DFT results

Task: estimate the r²SCAN result for Cd2GaPN4 [Pmn21, #31] (with the lattice vectors of Cd2InPN4) (remark: without LO-TO splitting).
Answer: highest phonon wavenumber at q = 0 (without LO–TO splitting) 850 1/cm

Task: estimate the HSE06 result for Cd3HgTe4 [R3m] (+1.5% uniaxial strain along [1-100]) (remark: without LO-TO splitting).
Answer: highest phonon wavenumber at q = 0 (without LO–TO splitting) 154 1/cm